First-principles data

linear response in r²SCAN run on Ho4SnTe3 (space group I4/mmm, no. 139) finished: λe-ph = 0.35
linear response in PBEsol run on Na4B5C5 (space group Cm, no. 8) finished: λe-ph = 0.94